Calculated properties

monoclinic HfO2(010) between Pt(111) electrodes, added Si atom (bonded to 5 O at 1.68 to 1.79 Å; 3.2 Å into the monoclinic HfO2(010) from the electrode's outer plane) at Si on Hf's site (3.2 Å into the monoclinic HfO2(010) from the electrode's outer plane) in a stack by PBEsol ΔSCF on r2SCAN geometries (remark: atoms' shifts narrowly missed their lab check; one small model of the interface; atoms move off their sites; the oxide's binding energies are probably too high) => Si 2p BE (vs. EF, calibrated to one measured line) 102.22 eV
amorphous multicomponent oxide with In, Ga and Zn cations in a mole ratio of 5:1:6, In atom (bonded to 5 O; to 4 O without the defect; 2.59 Å from the defect) at interstitial H (charge +1; as a hydroxyl; nearest metals Zn at 2.4 Å, Zn at 2.4 Å, In at 2.6 Å, Ga at 2.7 Å and In at 2.9 Å) by LAK on r2SCAN geometries (remark: such values missed their lab check, which had only other elements; a learned potential made the glass) => ¹¹⁵In C_Q 286 MHz
pre-reaction complex of the gas-phase insertion Pt(CH3)2(CO)2 + SiF2 → Pt(SiF2CH3)(CH3)(CO)2, singlet state by ωB97X-D3(BJ) => platinum–carbon distance for the bond that the reaction cleaves 2.08 Å, Pt-C Mayer bond order (bond broken by the reaction) 0.89, distance between the Pt and Si atoms that become bonded in the reaction 2.59 Å, Mayer bond order (MBO) of the Pt–Si bond created during the reaction 0.66, distance between the Si and C atoms that become bonded in the reaction 3.40 Å, Mayer bond order (MBO) of the Si–C bond created during the reaction 0.02
the gas-phase protolysis Ti(CH3)Cl3 + (CH3)2NNH2 → Ti(CH3N(CH3)NH)(CH3)Cl2 + HCl by ωB97X-D3(BJ) => activation entropy at 298 K and 1 bar relative to the separated reactants on the singlet surface -193.9 J/(mol K), zero-point energy correction to the activation enthalpy from separated reactants (singlet pathway) 1.2 kJ/mol
a parallel bilayer of GaSe in AbbA AbbA stacking, under a vertical pressure of 2 GPa, sites lettered from the bottom, anions in capitals by rev-vdW-DF2 (remark: not checked against measurements; sensitive to the choice of valence shells) => E − E(AbbA BccB), or H − H(AbbA BccB) 166.58 meV per unit cell, vdW gap d_vdW (atomic plane to atomic plane) 3.548 Å
reaction Ru(EtCp)(dmpd)(g) + 38/3 O3(g) → Ru(s) + 14 CO2(g) + 10 H2O(g), dmpd: 2,4-dimethylpentadienyl by ωB97M(2) with measured sublimation enthalpies (remark: the same calculation in ωB97M-V missed its lab check) => ΔH(298 K) of reaction -105.03 eV
corundum (Al2O3), Ge_Al-C_O, charge +1, spin 1, about C1 symmetry, nucleus: O with 4 Al at 1.86 to 2.00 Å, 2.65 Å from the atom with the most spin by HSE => ¹⁷O principal hyperfine coupling constant (smallest in magnitude) -4.65 MHz, intermediate-magnitude principal value of the ¹⁷O hyperfine tensor -4.84 MHz, ¹⁷O principal hyperfine coupling constant (largest in magnitude) -18.8 MHz, core-polarisation term of the isotropic ¹⁷O HFCC 3.62 MHz
thermal ALD of NiAl on Al-terminated NiAl(100) from Ni(tmeda)Cl2, then AlH3(N(CH3)3), doses: 10 Pa for 2 s then 100 Pa for 10 s, with 5 s purges, tmeda: tetramethylethylenediamine by a mean-field microkinetic model on r2SCAN+rVV10//rev-vdW-DF2 (worse than guessing on published processes) (remark: this model missed its lab check; growth from the precursor alone may be false; the precursor already loosens a ligand as it lands; the model has no sink for the precursor's carbon, so any that stays limits growth; the precursor may be bound too weakly, as this method favours another spin; saturation is unsure, as dense layers rebuild the surface; the cycles deposit an excess of the co-reactant's metal, with solid C favoured; the co-reactant alone keeps depositing its own metal) => net GPC (Al, 100 °C) 1.3 atoms/nm², net GPC (Ni, 100 °C) 0.00 atoms/nm²
clean NiSi(010) slab (Miller indices referred to the Pnma cell with b shortest), surface Ni atom (bonded to 5 Si, and to Al of the adsorbate; 0.2 Å below the adsorbate-free surface's top heavy atom) beside intact adsorbed AlMe2(OiPr), coverage 0.44 × 10¹⁴ cm⁻² by r2SCAN ΔSCF on r2SCAN+rVV10 geometries (remark: its lab check passed, but had no case like this; the thin slab distorts; the surface is metastable, as it has a lower form; its calibration, in a metal, may not carry over; at best metastable, as a reacted form is lower) => Ni 2p3/2 core-level binding energy relative to EF (calibrated against one experimental peak) 853.48 eV
adsorbate-free cubic-phase TaN(100) with structural distortion, Si atom (bonded to 2 H and N, and to N of the surface) of intact adsorbed trisilylamine, coverage 0.65 × 10¹⁴ cm⁻² by r2SCAN+rVV10 (remark: the thin slab distorts; the surface is metastable, as it has a lower form; at best metastable, as a reacted form is lower; a bond of the surface opens) => min. Si-H bond distance 1.49 Å, longest Si-H bond distance 1.51 Å, d(Si–N) 1.90 Å, d(Si–N_surf) 1.81 Å, Δz above the uppermost heavy atom of the adsorbate-free surface 1.8 Å
acid dissociation [Cd(C6H4O2)(H2O)3] ⇌ [Cd(C6H4O2)(OH)(H2O)]⁻ + H2O + H⁺ in aqueous solution, ligand, in any protonation state: catecholate by ωB97M-V/C-PCM//B3LYP-D4 with no outer waters and a literature proton hydration energy (remark: the same calculation in ωB97M-V/SMD missed its lab check) => pK_a at 25 °C 9.6
transition state of the gas-phase protolysis SiH(N(CH3)2)3 + HCOOH → Si(N(CH3)2)3(OCHO) + H2, reaction path with 2S+1 = 1 by ωB97X-D3(BJ) => imaginary frequency ν‡ (absolute value) 412 cm⁻¹, net charge of the first reactant fragment from Hirshfeld population analysis -0.11 e
OH-covered monoclinic HfO2(-111) (2.3 terminal OH nm⁻², 2.3 bridging OH nm⁻²), band of the Al-C stretch of CH3 bonded to Al and Hf (mixed with the Al-O stretch of OH bonded to Al and Hf; one mode per cell) at the reacting site after the step O-H* + AlMe3 → O-AlMe2* + CH4, A_cell = 1.3 nm² by r2SCAN+rVV10 (remark: the product may have lower forms) => mean bond length ⟨r⟩ of the stretching bonds 2.016 Å, Cartesian interatomic force constant along the bond 8.9 eV/Å², participation of the named motion in the band 42 %
SiC(CH3)(NCH3)2* → Me-amd* + Si* on the Ni(111) surface, Me-amd: N,N'-dimethylacetamidinate by rev-vdW-DF2 (remark: this method missed its lab check; the saddle has no imaginary mode on a rigid slab) => energy barrier for the surface reaction from the adsorbed initial state 0.08 eV
the gas-phase protolysis Ti(CH3)Cl3 + N2H4 → Ti(NH2NH)(CH3)Cl2 + HCl by r2SCAN-D4//ωB97X-D3(BJ) (remark: the same calculation in ωB97M-V missed its lab check on transition metals' reaction enthalpies) => ΔHr(T = 298 K) 24.3 kJ/mol
RuF5 adsorbed on CsCl-type RuSi(110), Ru/Si termination, Cl precoverage 6.2 nm⁻², lateral cell area: 0.97 nm² by RPBE//rev-vdW-DF2 (remark: the search may have missed a lower arrangement of the layer; a rough estimate, and no saddle) => energy required to push the molecule through the adsorbed layer, relative to the gas 0.78 eV